Calculated properties

When tungsten incorporated on the chromium sublattice in CrFeIr2 in Pmm2, No. 25 (site fraction 1/8) is calculated with SevenNet-0 (machine-learned potential), the substitution energy E_sub is -0.43 eV.

When Bi substituting for Se (site 2 of 6) in In3AlSe6 in Cm (1 in 18) is calculated with MS-PBEl (remark: doubtful: it includes the strain energy of another functional's geometry), the substitution energy E_sub is 1.60 eV.

When Pb substituting for Sn in CrSnO2 in P63/mmc (1 in 8) is calculated with r²SCAN, the substitution energy E_sub is 0.27 eV.

When gold incorporated on the iridium sublattice (next to 8 Ir and 4 Ru) in RuIr3 in P4/mmm, No. 123 (site fraction 1/24) is calculated with PET-OMat-S (machine-learned potential), the substitution energy E_sub is 1.33 eV.

When antimony incorporated on the bismuth sublattice in Bi2S3O12 in C2/c, No. 15 (site fraction 1/4) is calculated with r²SCAN+D3(BJ)-ATM (remark: doubtful: the cell isn't fully relaxed), the substitution energy E_sub is 0.88 eV.

When zinc incorporated on the gallium sublattice in Mg4Au3Ga in P4/mmm, No. 123 (site fraction 1/4) is calculated with r²SCAN, the substitution energy E_sub is -0.03 eV.

When aluminum incorporated on the indium sublattice in In2SbBi in P-4m2, No. 115 (site fraction 1/16) is calculated with DFT-LDA (remark: doubtful: it includes the strain energy of another functional's geometry), the substitution energy E_sub is -0.04 eV.

We ran GGA-PBEsol on vanadium incorporated on the indium sublattice in chalcopyrite CuInS2 in I-42d, No. 122 (site fraction 1/8) and found that its substitution energy E_sub is -0.01 eV.

When silver incorporated on the copper sublattice in Rh3Cu in I4/mmm, No. 139 (site fraction 1/8) is calculated with MACE-MPA-0 (machine-learned potential), the substitution energy E_sub is 0.95 eV.

We ran r²SCAN on oxygen incorporated on the nitrogen sublattice in Li2CeN2 in P-3m1, No. 164 (site fraction 1/12) and found that its substitution energy E_sub is -3.32 eV.

We ran HSE on nickel incorporated on the cobalt sublattice (11-fold site) in CaCo6As4 in P-6m2, No. 187 (site fraction 1/18) (remark: doubtful: the cells may differ in a second way, such as a distortion that only some of them made, so their differences needn't come from the stated change) and found that its substitution energy E_sub is -0.66 eV.

When zinc incorporated on the gallium sublattice (site 1 of 3) in Ga3Al3AsSb5 in Pm, No. 6 (site fraction 1/6) is calculated with r²SCAN, the substitution energy E_sub is 0.49 eV.